Simulation summary

Li1 S2 Sn1 [R-3m]
functional: rVV10
average DOS within approximately ±0.2 eV of the Fermi level: 0.363 states/eV per atom
mean Fermi speed: 4.943 10⁵ m/s

Ni5 Sc4 Zn1 (110) surface [P4/mmm], 8.8 Å film
functional: GGA-PBEsol
remark: doubtful
average DOS within approximately ±0.2 eV of the Fermi level: 0.553 states/eV per atom

Ag2 Pt3 (10-11) surface [R-3m], 4.8 Å film
functional: GGA-PBEsol
average DOS within approximately ±0.2 eV of the Fermi level: 1.157 states/eV per atom

YScIr [Pnma], (001) surface, 8.6 Å film
functional: vdW-DF-C09
average DOS within approximately ±0.2 eV of the Fermi level: 0.915 states/eV per atom

Ru6 Si1 V5 (010) surface [Cmmm], 19.0 Å film
functional: N12
average DOS within approximately ±0.2 eV of the Fermi level: 1.113 states/eV per atom

Au1 Fe1 Pt2, (11-20) surface slab, about 8 Å thick, with Ag for the outermost Au
functional: GGA-PBEsol
average DOS within approximately ±0.2 eV of the Fermi level: 0.745 states/eV per atom
spin polarisation in the vicinity of the Fermi level: -38.94 %
maximum local spin moment: 3.123 μB

Ba2 In1 Pt4 Sn1 (10-10) surface [P-3m1], 8.0 Å film
functional: r²SCAN
remark: doubtful
average DOS within approximately ±0.2 eV of the Fermi level: 0.358 states/eV per atom

La1 Ru3 Ta2 (110) surface [P4/mmm], 4.4 Å film
functional: r²SCAN
remark: doubtful
average DOS within approximately ±0.2 eV of the Fermi level: 0.763 states/eV per atom

CaZnGa3 [I-4m2], (100) surface, 4.2 Å film
functional: r²SCAN
remark: doubtful
average DOS within approximately ±0.2 eV of the Fermi level: 0.366 states/eV per atom

MnP-type IrSi (110) surface, 5.6 Å film
functional: SOGGA
average DOS within approximately ±0.2 eV of the Fermi level: 0.599 states/eV per atom

Ga1 Pt2 Sc2, (100) surface slab, about 8 Å thick (on the ordered crystal's own axes), with Al for the outermost Ga
functional: optPBE-vdW
average DOS within approximately ±0.2 eV of the Fermi level: 0.778 states/eV per atom

Rh5 Ti1 (100) surface [Cmmm], 3.8 Å film
functional: GGA-PBEsol
average DOS within approximately ±0.2 eV of the Fermi level: 1.758 states/eV per atom

Al2 Ni3 [Fdd2]
functional: SOGGA
average DOS within approximately ±0.2 eV of the Fermi level: 0.570 states/eV per atom

Ba1 Ga2 Ir1 (11-20) surface [R-3m], 6.4 Å film
functional: HSE12
average DOS within approximately ±0.2 eV of the Fermi level: 0.534 states/eV per atom

Al1 Cu2 (001) surface [I4_1/amd], 22.2 Å film
functional: GGA-PBEsol
average DOS within approximately ±0.2 eV of the Fermi level: 0.290 states/eV per atom

Pd2 Sc1 Y1, (110) surface slab, about 7 Å thick
functional: r²SCAN
average DOS within approximately ±0.2 eV of the Fermi level: 0.656 states/eV per atom

Ru3 Sc4 Si1 (110) surface [P4/mmm], 6.9 Å film
functional: SG4
average DOS within approximately ±0.2 eV of the Fermi level: 0.871 states/eV per atom

Bi3 La1 (100) surface [I4/mmm], 7.1 Å film
functional: DFT-LDA
remark: doubtful
average DOS within approximately ±0.2 eV of the Fermi level: 0.731 states/eV per atom

C3 O2 Zr6 (110) surface [C2/m], 14.1 Å film
functional: GGA-PBEsol
average DOS within approximately ±0.2 eV of the Fermi level: 0.466 states/eV per atom

Cu1 Ga2 La1 Mg1 (100) surface [I-4m2], 6.4 Å film
functional: WC
average DOS within approximately ±0.2 eV of the Fermi level: 0.690 states/eV per atom

Co4 Fe1 Ni8 (100) surface [C2/m], 11.7 Å film
functional: HSE
average DOS within approximately ±0.2 eV of the Fermi level: 0.231 states/eV per atom
spin polarisation in the vicinity of the Fermi level: -23.61 %
maximum local spin moment: 3.343 μB

Al1 Ga2 Ru3 (100) surface [Cmmm], 4.2 Å film
functional: r²SCAN+SOC
average DOS within approximately ±0.2 eV of the Fermi level: 1.282 states/eV per atom

C4 Ti2 V1 W1 (010) surface [C2/m], 4.5 Å film
functional: GGA-PBEsol
average DOS within approximately ±0.2 eV of the Fermi level: 0.538 states/eV per atom

C1 Si7 (100) surface [C2/m], 3.7 Å film
functional: vdW-DF-cx
average DOS within approximately ±0.2 eV of the Fermi level: 0.453 states/eV per atom

As2 Cu2 La1 Sr1 [P-3m1]
functional: HSE
average DOS within approximately ±0.2 eV of the Fermi level: 0.287 states/eV per atom

Pt3 Rh1 [R-3m]
functional: vdW-DF-cx
average DOS within approximately ±0.2 eV of the Fermi level: 1.837 states/eV per atom
mean Fermi speed: 3.569 10⁵ m/s

NbRhNi [Amm2], (100) surface, 13.5 Å film
functional: r²SCAN
average DOS within approximately ±0.2 eV of the Fermi level: 0.656 states/eV per atom

Cu2 Hf1 In1, (110) surface slab, about 9 Å thick
functional: HISS
average DOS within approximately ±0.2 eV of the Fermi level: 0.290 states/eV per atom

Ti1 W6 (11-20) surface [R-3], 17.6 Å film
functional: MS-PBEl
average DOS within approximately ±0.2 eV of the Fermi level: 0.647 states/eV per atom

Cd1 Se1 Sn1 Te1 [R3m], 2D sheet, 3 layers
functional: r²SCAN+D3(BJ)
average DOS within approximately ±0.2 eV of the Fermi level: 0.124 states/eV per atom

V6Mo [R-3]
functional: HSE
average DOS within approximately ±0.2 eV of the Fermi level: 1.013 states/eV per atom

Ni3 P1, (001) surface slab, about 10 Å thick, with Co for the outermost Ni
functional: r²SCAN
average DOS within approximately ±0.2 eV of the Fermi level: 0.565 states/eV per atom
spin polarisation in the vicinity of the Fermi level: -9.40 %
maximum local spin moment: 1.512 μB